Simulation summary

Calculations on O3SeSnSr2 in #40 with HSE06 hybrid DFT yield a calculated lowest direct bandgap of 3.233 eV. With HSE06 hybrid DFT, we obtain for Rb2PtSe2 in Immm (+2.4% biaxial strain in the (100) plane) a calculated band gap of 2.00 eV.